Computed values

Compound, Symmetry, Case, Method, Remark, Result
van der Waals stack of two oppositely oriented ZrSe2 monolayers in the AbC AcB arrangement, -, "sites labeled bottom to top, uppercase for anions, carriers induced equally by top and bottom gates, Fermi-Dirac occupations at 300 K, frozen geometry", LDA, not checked against measurements, share of the carriers on layer 1 from the bottom with 3×10¹³ holes per cm² 0.61; share of the carriers on layer 2 from the bottom with 3×10¹³ holes per cm² 0.39; share of the carriers on layer 1 from the bottom with 1×10¹³ holes per cm² 0.71; share of the carriers on layer 2 from the bottom with 1×10¹³ holes per cm² 0.29; share of the carriers on layer 1 from the bottom with 0.3×10¹³ holes per cm² 0.77; share of the carriers on layer 2 from the bottom with 0.3×10¹³ holes per cm² 0.23
V_O near the Al2O3/Si(001) interface, -, "6.7 Å into the amorphous Al2O3 from interface 1, the upper (001) face of Si against Al2O3, at a site bonded to 3 Al, Fermi level at the VBM of Si, against O2 molecules", r²SCAN, one site in one model; not checked against measurements, formation energy (charge 0) 5.88 eV
layered hexagonal (held flat) GaN with Er on 33.3% of the cation sites, -, "stress-free, one quasi-random Ga32Er16N48 cell", GGA-PBEsol, not checked against measurements, lattice constant a 3.532 Å; lattice constant c 4.738 Å
gas-phase reaction Re(CO)5 → Re(CO)4 + CO, -, -, PBE0-D3(BJ), -, Re-C distance to the leaving ligand in the reactant 1.990 Å; total Wiberg-Mayer bond order to the leaving ligand 0.85; relaxed force constant of the bond that breaks 274 N/m; Bader charge on the leaving ligand in the reactant -0.24 e; electronic dissociation energy to unrelaxed fragments 254 kJ/mol
w-GaN:Lu with Lu at 8.33% of cation sites, -, "(0001) film, +1% biaxial strain, Ga44Lu4N48 SQS cell, homogeneous polarization switching via the h-BN-like structure", r²SCAN+rVV10, not checked against measurements, "switching barrier 465.2 meV per formula unit; energy of the reversed state relative to the start, with the dopants left in place 0.1 meV per formula unit; spontaneous polarization (half the charge switched along c) 124.6 μC/cm²"
Al4Pt13Y6, #229, r²SCAN geometry, r²SCAN, -, mean Fermi velocity 4.84 ×10⁵ m/s
CH3OH on the Co/Si-terminated (110) surface of CoSi2, -, -, optB88-vdW//rev-vdW-DF2, the same calculation in rev-vdW-DF2 missed its lab check on binding energies, harmonic free energy of adsorption at 10 Pa (200 °C) 0.48 eV; harmonic free energy of adsorption at 10 Pa (300 °C) 0.72 eV; harmonic free energy of adsorption at 10 Pa (400 °C) 0.95 eV
the aqueous cleavage of the Si-O bond of Si(OH)2F-OSi(OH)3 (a cluster model of SiO2) by two HF, -, "3 further explicit waters, etchant at 1 mol/L, its parts already together, associative path", r²SCAN-D4/SMD//B3LYP-D4, this method missed its lab check, "Gibbs energy of the reactant complex relative to the separated reactants (25 °C) 9.4 kJ/mol; Gibbs energy of the first transition state relative to the separated reactants (Si-F forms and H transfer, 25 °C) 30.2 kJ/mol; Gibbs energy of the first intermediate relative to the separated reactants (adduct, 25 °C) 11.9 kJ/mol; Gibbs energy of the second transition state relative to the separated reactants (H transfer, 25 °C) 25.4 kJ/mol; Gibbs energy of the second intermediate relative to the separated reactants (adduct, 25 °C) 26.4 kJ/mol; Gibbs energy of the product complex relative to the separated reactants (25 °C) -4.0 kJ/mol"
gaseous HCS⁺, -, "singlet, cation of: thioformyl radical", ωB97X-D3(BJ), -, zero-point energy 0.402 eV
gas-phase dissociative ionization e⁻ + GaMe2(OH2) → GaMe(OH2) + CH3⁺ + 2 e⁻, -, -, ωB97M-V//ωB97X-D3(BJ), not checked against measurements, thermochemical threshold energy at 0 K 11.19 eV
GaN, -, "nitrogen-aluminum pair (N_i–Al_Ga), charge state +1, S = 1, approximately Cs symmetry", PBEsol on HSE06 geometries, such values missed their lab check; not corrected for spin contamination; values under 150 MHz may be the supercell's, zero-field splitting D (spin-spin part only) 14922 MHz; size of the zero-field splitting E (spin-spin part only) 16 MHz
gaseous GaMe2(NEtMe)⁺, -, "doublet, cation of: (ethylmethylamido)dimethylgallium", ωB97X-D3(BJ), -, zero-point energy 4.937 eV